{"compound": "2H-niobium(IV) selenide", "system": "zirconium dopant on a niobium site (ZrNb), 1 out of 8", "method": "r2SCAN", "remark": "doubtful: it includes the strain energy of another functional's geometry", "substitutional energy [eV]": -0.98}